Computed values

When the (0 1 0) facet of Ag<sub>2</sub>CdGeTe<sub>3</sub>Se (Cm, no. 8) (top layer CdGeTeSe, then AgTe, from the bulk band edges) is calculated with r2SCAN+rVV10, the ionization potential is 5.2 eV.
When the (1 0 0) facet of Sr<sub>2</sub>AgIrO<sub>6</sub> (P-1, no. 2) (top layer O, then O and O, from the bulk band edges) is calculated with HSE06 hybrid DFT, the ionization potential is 6.1 eV.
We ran r2SCAN meta-GGA on the (0 1 0) facet of CaTa<sub>2</sub>O<sub>6</sub> (Pnma, no. 62) (top layer a half-occupied layer of CaO<sub>2</sub>, then O, from the bulk band edges) and found that its ionization potential is 7.2 eV.
We ran r2SCAN+rVV10 on the (0 1 0) facet of CsCuUSe<sub>3</sub> (Cmcm, no. 63) (top layer Cs, then 2 Se, from the bulk band edges) and found that its ionization potential is 2.4 eV.
We ran HSE06 hybrid DFT on the (2 1 0) facet of Sr<sub>6</sub>ZrO<sub>8</sub> (Fm-3m, no. 225) (top layer O, then Sr<sub>2</sub>ZrO<sub>2</sub>, from the bulk band edges) and found that its ionization potential is 5.5 eV.
When the (0 0 1) facet of C<sub>9</sub>H<sub>10</sub>AgNO<sub>2</sub> (P2<sub>1</sub>, no. 4) (top layer H, then H (out of CH), C (out of CH), H, C, C and CH, from the bulk band edges) is calculated with r2SCAN+rVV10, the ionization potential is 5.3 eV.
When the (1 0 1) facet of CuGaSeS (I2<sub>1</sub>2<sub>1</sub>2<sub>1</sub>, no. 24) (top layer Se, then Ga, from the bulk band edges) is calculated with r2SCAN meta-GGA, the ionization potential is 5.2 eV.
When the (011) surface of CuTi(PO4)2 (P21/m) (ending in half a plane of O over Cu, half a plane of O and P, from the bulk band edges) is calculated with HSE06 hybrid DFT, the ionization potential is 9.9 eV.
When the (0 1 1) facet of C<sub>13</sub>H<sub>14</sub>Cl<sub>2</sub>N<sub>2</sub>Pb (P2<sub>1</sub>/m, no. 11) (top layer Cl, then PbH, H, C, CH, H, NCl, C<sub>2</sub>N and CH, from the bulk band edges) is calculated with r2SCAN+rVV10, the ionization potential is 6.3 eV.
When the (01-12) surface of Cr2(SO4)3 (R-3) (ending in O over O and O, from the bulk band edges) is calculated with HSE06 hybrid DFT, the ionization potential is 9.8 eV.
When the (0 0 1) facet of Nb<sub>2</sub>VO<sub>6</sub> (P4<sub>2</sub>/mnm, no. 136) (top layer a half-occupied layer of VO<sub>2</sub>, then NbO<sub>2</sub>, from the bulk band edges) is calculated with r2SCAN meta-GGA, the ionization potential is 3.4 eV.
We ran HSE06 hybrid DFT on the (1 0 -1) facet of bismite (Bi<sub>2</sub>O<sub>3</sub>) (top layer Bi (out of BiO), then O (out of BiO) and Bi, from the bulk band edges) and found that its ionization potential is 5.3 eV.
When the (001) surface of CuZn2AlSe4 (I-42m) (ending in half a plane of Zn over 2 Se, from the bulk band edges) is calculated with HSE06 hybrid DFT, the ionization potential is 5.7 eV.
We ran HSE06 hybrid DFT on the (1110) facet of Mg<sub>3</sub>Hg<sub>2</sub>Se<sub>5</sub> (I-4m2, no. 119) (top layer Mg<sub>3</sub>Hg<sub>2</sub>Se<sub>5</sub>, then Mg<sub>3</sub>Hg<sub>2</sub>Se<sub>5</sub>, from the bulk band edges) and found that its ionization potential is 6.1 eV.
We ran r2SCAN meta-GGA on the (1 1 2) facet of Zr<sub>3</sub>TiO<sub>8</sub> (I-42m, no. 121) (top layer 2 O, then O, from the bulk band edges) and found that its ionization potential is 7.5 eV.
When the (0 1 1) facet of AgAuF<sub>5</sub> (P-1, no. 2) (top layer F, then F and AgAuF, from the bulk band edges) is calculated with HSE06 hybrid DFT, the ionization potential is 9.3 eV.
We ran HSE06 hybrid DFT on the (10-11) surface of hexagonal Li3P (P63/mmc) (ending in Li over 2 Li, from the bulk band edges) and found that its ionization potential is 3.2 eV.
When the (0 1 0) facet of groatite (NaCaMn<sub>2</sub>(HPO<sub>4</sub>)<sub>2</sub>(PO<sub>4</sub>)) (top layer Na, then a half-occupied layer of H<sub>4</sub>O<sub>4</sub> and 2 O, from the bulk band edges) is calculated with HSE06 hybrid DFT, the ionization potential is 6.4 eV.
When the (101) surface of Ca4BiSbO (I4mm) (ending in Ca over Sb, from the bulk band edges) is calculated with r2SCAN+rVV10, the ionization potential is 3.2 eV.
When the (100) surface of Bi1 Cu2 O2 S2 Y1 (P4mm, no. 99) (outermost layer BiCuOS, subsurface YCuOS, from the bulk band edges) is calculated with HSE06 hybrid DFT, the ionization potential is 5.1 eV.
When the (11-20) facet of Sr<sub>6</sub>CaSn(BO<sub>3</sub>)<sub>6</sub> (R-3, no. 148) (top layer O, then a half-occupied layer of Sr and Sr, from the bulk band edges) is calculated with HSE06 hybrid DFT, the ionization potential is 5.2 eV.
We ran r2SCAN meta-GGA on the (001) surface of Na2CuP2O7 (C2/c) (ending in half a plane of CuO2 over O, from the bulk band edges) and found that its ionization potential is 6.5 eV.
When the (3 0 -1) facet of LaY<sub>3</sub>Se<sub>6</sub> (P2<sub>1</sub>/m, no. 11) (top layer Se, then 2 Se, from the bulk band edges) is calculated with r2SCAN+rVV10, the ionization potential is 6.0 eV.
We ran r2SCAN+rVV10 on the (001) surface of CsTmZnTe3 (Cmcm) (ending in half a plane of CsZnTe over Te, from the bulk band edges) (remark: 4f levels left out) and found that its ionization potential is 4.5 eV.
We ran r2SCAN meta-GGA on the (0 0 1) facet of chalcopyrite MgSiAs<sub>2</sub> (top layer a half-occupied layer of As, then MgSi, from the bulk band edges) and found that its ionization potential is 5.5 eV.
We ran HSE06 hybrid DFT on the (1 0 1) facet of NbP<sub>2</sub>S<sub>8</sub> (P-4n2, no. 118) (top layer a half-occupied layer of S, then S, from the bulk band edges) and found that its ionization potential is 6.4 eV.
We ran r2SCAN meta-GGA on the (1 1 0) facet of Mg<sub>2</sub>PdO<sub>4</sub> (Cmmm, no. 65) (top layer a half-occupied layer of Mg, then 2 O, from the bulk band edges) and found that its ionization potential is 3.6 eV.
When the (1 0 0) facet of SrB<sub>4</sub>O<sub>7</sub> (Pmn2<sub>1</sub>, no. 31) (top layer a half-occupied layer of SrO, then B, from the bulk band edges) is calculated with HSE06 hybrid DFT, the ionization potential is 6.2 eV.
We ran HSE06 hybrid DFT on the (1 0 1) facet of MgB<sub>4</sub> (Pnma, no. 62) (top layer B, then Mg, from the bulk band edges) and found that its ionization potential is 2.6 eV.
When the (001) surface of Ba2InSn (P21/m) (ending in Ba over In, from the bulk band edges) is calculated with HSE06 hybrid DFT, the ionization potential is 1.9 eV.
We ran HSE06 hybrid DFT on the (1 0 2) facet of Mg<sub>2</sub>HgZnS<sub>4</sub> (I-42m, no. 121) (top layer Mg<sub>2</sub>HgZnS<sub>4</sub>, then Mg<sub>2</sub>HgZnS<sub>4</sub>, from the bulk band edges) and found that its ionization potential is 6.9 eV.
When the (1 0 0) facet of BaO<sub>3</sub> (Aea2, no. 41) (top layer O, then BaO, from the bulk band edges) is calculated with r2SCAN meta-GGA, the ionization potential is 3.9 eV.